DFT results

crystal, case, functional, remark, Bader charge of Zn (ground state) [e], "Bader charge of Zn (with the core hole, counting its charge) [e]", range of the initial-state Zn 2p3/2 shifts over the like atoms (highest less lowest) [eV]
hydroxylated w-ZnO(0001) with a bridging OH coverage of 5.6 nm⁻², "surface Zn atom (bonded to 4 O; 1.2 Å below the adsorbate-free surface's top heavy atom; one of 4 alike) beside reacted SiMe3Cl (split into C3H9Si (on O) and Cl (on Zn)), coverage = 0.92/nm2", r²SCAN on r²SCAN+rVV10 geometries, the slab has an unscreened polarization field; other products may be lower, 1.31, 1.87, 0.42